DFT results

| formula | symmetry | case | functional | remark | result | measured |
|---|---|---|---|---|---|---|
| Li2MnF5 | C2/c | +1% uniaxial strain along [010] | PBEsol+U | not the ground state | largest spin moment on one atom 3.695 μB | - |
| KIF$_{2}$ | R$\bar{3}$m | - | PBE0 | - | calculated smallest direct gap 4.910 eV | - |
| Pb$_{3}$Ti$_{2}$SnO$_{9}$ | Cm | uniaxially strained by -2% along [001] | DFT (PBE) | - | volume 14.4 Å³/atom | - |
| Sn$_{6}$SSe$_{3}$Te$_{2}$ | Pm | - | PET-OMAD-S (machine-learned potential) | - | shear modulus (Hill average) 22.70 GPa; Young's modulus (Hill average) 58.47 GPa; Poisson's ratio (Hill average) 0.288; longitudinal speed of sound in a polycrystal 3.489 km/s; transverse speed of sound in a polycrystal 1.904 km/s; elastic Debye temperature 209.9 K | - |
| K$_{2}$NaV$_{6}$O$_{13}$ | C2/m | - | PBE+U | - | volume 12.2 Å³/atom | - |
| Fe$_{2}$CoCu | P2/m | - | DFT (PBE) | - | mean distance from the Cu site to its 12 nearest neighbours 2.540 Å | - |
| rutile GeO$_{2}$ | P4$_{2}$/mnm | ε$_{biax}$ = +1% in the (100) plane | HSE06@PBE | - | calculated band gap 2.77 eV | unstrained GeO2 (rutile, P42/mnm): band gap = 4.68 eV |
| FeCo$_{3}$B$_{4}$ | Pm | uniaxially strained by +1% along [001] | DFT (PBE) | - | density of states within about 0.2 eV of the Fermi level 0.510 states/eV per atom; spin polarisation near the Fermi level -45.36 %; largest spin moment on one atom 1.058 μB; energy relative to the unstrained cell 0.672 meV/atom; uniaxial stress, positive in tension 2.551 GPa | - |
| NbVO$_{5}$ | Cm | pressure: 16 GPa | DFT (PBEsol) | - | electron effective mass 1.00 m_e | - |
| Li3V8ZnO16 | P-4m2 | - | PBE+U | - | largest spin moment on one atom 1.650 μB | - |
| Sn2S3Se | - | sheet | HSE06 hybrid DFT | doubtful | electron affinity 5.20 eV | - |
| Ag$_{2}$Ni$_{3}$Sn$_{2}$ | C2/m | ε$_{biax}$ = -2.4% in the (001) plane | PW91 | - | density of states within about 0.2 eV of the Fermi level 0.597 states/eV per atom | - |
| NiPd | Pm-3m | - | LAK | doubtful: it includes the strain energy of another functional's geometry | formation energy 0.08 eV/atom | - |
| CaPbZrTiO$_{6}$ | Pm | +3% (010) biaxial strain, out-of-plane dimension fixed | SCAN | - | calculated smallest direct gap 3.403 eV | - |
| W$_{3}$MoSi$_{8}$ | P2/m | ε$_{biax}$ = -3.6% in the (010) plane | vdW-DF-cx | - | density of states within about 0.4 eV of the Fermi level 0.092 states/eV per atom | - |
| ScMn2AlC | P4/mmm | spins alternating (100) planes | DFT (PBEsol) | - | magnetic moment 0.00 μB/atom | - |